Calculated properties

LaScGe2O7 in C2, #5, free holes
functional: HSE06 + spin-orbit coupling
Seebeck coefficient at 300 K (doping 1e+18 per cm³): 674 μV/K
Seebeck coefficient at 300 K (doping 1e+19 per cm³): 476 μV/K
Seebeck coefficient at 300 K (doping 1e+20 per cm³): 282 μV/K
Seebeck coefficient at 300 K (doping 1e+21 per cm³): 118 μV/K

Rb2Se3 in Cmc21, electrons
functional: HSE06 + spin-orbit coupling
highest power factor over relaxation time (300 K): 6.5 ×10¹⁰ W/(m K² s)
highest power factor over relaxation time (600 K): 17 ×10¹⁰ W/(m K² s)
highest power factor over relaxation time (900 K): 27 ×10¹⁰ W/(m K² s)